First-principles data

Compound & Symmetry & System & Theory & Direction-averaged hole mass mh (harmonic mean) [m0] & Energy relative to the unstrained structure [meV atom⁻¹] & Mean in-plane stress (negative in compression) [GPa] \\
\hline
triclinic Zn4HgSeTe4 & P1 & +2.4% (001) biaxial strain, out-of-plane dimension fixed & DFT-r2SCAN & 0.181 & 10.84 & 2.488 \\